Rb2LiCrH6 [P-3m1] | DFT-LDA | maximum local spin moment 2.817 μ_B
monoclinic ordered BeCl<sub>1.5</sub>I<sub>0.5</sub> [Cm] | PBEsol+D3(BJ) | volume 23.9 A^3/atom
tetragonal MnGe<sub>4</sub>S<sub>5</sub> [I4] | DFT (PBEsol) (remark: not the ground state) | bulk elastic modulus 56 GPa
Cs2AgAuTe2 [P-6m2] | r2SCAN meta-GGA | volume 37.3 A^3/atom
Li2MgSnS4 [I-4] | PET-MAD-S 1.6 (machine-learned potential) | lowest optical-branch frequency at the BZ center (negative for an imaginary mode) 116.7 cm-1
monoclinic SnPb<sub>2</sub>SrTe<sub>3</sub>S [Pm], uniaxial [100] strain of +2% | HSE06 hybrid DFT | longest S bond length in the first coordination shell 3.168 Å | average strain perpendicular to the loading direction -0.615 %
CdBr2, sheet, -1% uniaxial strain in its plane, at right angles to a shortest lattice vector | HSE06 hybrid DFT | calculated minimum direct band gap 4.277 eV
orthorhombic Sc<sub>2</sub>SiO<sub>5</sub> [Pnma] | DFT (PBEsol) | median of the energy distribution of optical transitions 8.486 eV
Cd2NiO3 [P-3m1] | DFT (PBEsol) | volume 11.5 A^3/atom
hexagonal Al<sub>2</sub>Mg<sub>2</sub>O<sub>5</sub> [P6<sub>3</sub>/mmc] | r2SCAN meta-GGA | reflectivity R(λ = 589 nm) 6.938 % | index of refraction at 589 nm 1.715 | extinction coefficient at 589 nm 0.000 | index of refraction at 193 nm 1.934 | extinction coefficient at 193 nm 0.250
tetragonal SnPt<sub>4</sub>Sc<sub>5</sub> [P4/mmm] | PET-OMat-S (machine-learned potential) | Voigt–Reuss–Hill shear modulus 34.99 GPa | E<sub>Hill</sub> 94.60 GPa | elastic stiffness constant C<sub>11</sub> 149.2 GPa | elastic stiffness constant C<sub>12</sub> 90.99 GPa | elastic stiffness constant C<sub>13</sub> 84.74 GPa | elastic stiffness constant C<sub>33</sub> 139.5 GPa
trigonal MnPdCoFe<sub>3</sub> [P3m1] | PET-OMat-S (machine-learned potential) | elastic stiffness constant C<sub>44</sub> 51.42 GPa | ν (Hill average) 0.318 | longitudinal wave velocity of the polycrystalline aggregate 4.814 km/s | shear sound speed (polycrystalline) 2.487 km/s | elastic Debye temperature θ<sub>D</sub> 356.9 K
ScTaN2O [P4mm], at 10 GPa | HSE06 hybrid DFT | effective mass of electrons 0.28 m_e
monoclinic C<sub>2</sub>H<sub>6</sub>Se<sub>6</sub> [P2<sub>1</sub>/c], P = 6 GPa | rVV10 | volume 13.9 A^3/atom
hexagonal Cs<sub>3</sub>Cl<sub>2</sub>Br [P-6m2], uniaxial [0001] strain of -0.8% | GW (G0W0@PBE) | calculated minimum direct band gap 6.927 eV
CaAl2Te4 [I422] | AM05 | ΔH<sub>f</sub> -0.74 eV/atom